When a perovskite SrHfO$_3$ supercell of 8 formula units with 1 Hf replaced by In and another 1 by Nb (stress-free P-1 cell, most stable atomic arrangement found) is calculated with r2SCAN+rVV10 (remark: not checked against measurements), the effective coordination number of Hf is 6, the largest displacement of Hf from its ideal site is 0.00 Å, the mean bond length of Nb is 1.994 Å, the shortest bond of Nb is 1.951 Å, the effective coordination number of Nb is 5.9 and the largest displacement of Nb from its ideal site is 0.00 Å.
We ran DFT-HSE06 on C on N's site with added H near the interface of pseudomorphic Al0.25Ga0.75N on GaN(0001) (3.6 Å into the Al0.25Ga0.75N from interface 1, the Ga face, (0001), of GaN against Al0.25Ga0.75N) (remark: one site in one model; not checked against measurements) and found that its binding energy (positive if bound) relative to a free H atom (charge 0 before and after) is 3.45 eV, its binding energy (positive if bound) relative to a free H atom (Fermi level at the VBM of GaN) is 3.27 eV, its binding energy (positive if bound) relative to a free H atom (Fermi level at mid-gap of GaN) is 2.73 eV and its binding energy (positive if bound) relative to a free H atom (Fermi level at the CBM of GaN) is 1.12 eV.
When an unsupported ultrathin film of alpha-phase Al$_2$O$_3$ (corundum, R-3c) consisting of 7 cation layers parallel to (0001) (4.8 × 4.8 × 13.0 Å indexing cell, p(2×2), bare, 2 Mg_Al with 1 V_O per 78 Å² cell, dopants in the sub-surface cation layer) is calculated with LDA on r2SCAN+rVV10 geometries (remark: the same calculation in r2SCAN+rVV10 missed its lab check), the segregation energy from the film's middle (negative if favorable) is -0.062 eV per Mg.
When the reaction of aqueous Cu(C$_5$H$_7$O$_2$)(H$_2$O) with C$_5$H$_7$O$_2$⁻ to form Cu(C$_5$H$_7$O$_2$)$_2$⁻ and H$_2$O (ligand, in any protonation state: acetylacetonate) is calculated with ωB97M-V/SMD//B3LYP-D4 with no outer waters (remark: this method missed its lab check; the method's mean absolute error on like measurements is 9.3 log units), the log10 of the binding constant at 25 °C is 5.3 and the standard Gibbs energy of reaction at 25 °C is -30.2 kJ/mol.
When Bi impurity in Ta (space group Im-3m) is calculated with optB86b-vdW on r2SCAN geometries (remark: the same calculation in r2SCAN missed its lab check on differences between solutes), the equilibrium activation energy of diffusion by vacancies, from its most stable site is 3.61 eV.
When substitutional scandium on the lanthanum site (Sc$_{\mathrm{La}}$) in hexagonal La$_2$O$_3$ (M$_{tot}$ = 0 μ_B at q = 0, M$_{tot}$ = 1 μ_B at q = -1) is calculated with DFT-HSE06 (remark: the host itself traps this carrier about as well), the transition level above valence band (0/-1) is 4.88 eV and the transition level below conduction band (0/-1) is 0.36 eV.
When an O atom (bonded to 1 In and 3 Zn at 2.02 to 2.30 Å) in amorphous oxide of In and Zn in the atomic ratio 1:5 (pristine structure from quench run 3) is calculated with r2SCAN with semicore states (remark: such values missed their lab check; a learned potential made the glass; the sign means little, as η is near 1), the quadrupole coupling C_Q of ¹⁷O is -2.42 MHz.
We ran rev-vdW-DF2 on an ordered monolayer of the alkyne C12H5F17 (Ge-H* + R-C≡CH → Ge-CH=CHR*, R = 1H,1H,2H,2H-perfluorodecyl) on Ge(111):H (1 H per topmost Ge) (surface density 2.41 molecules per nm², 1 in each cell) (remark: this kind of calculation missed its lab check; such changes were mostly too negative) and found that its change in work function on coating (the step in the vacuum level, with no band bending) is 0.63 eV.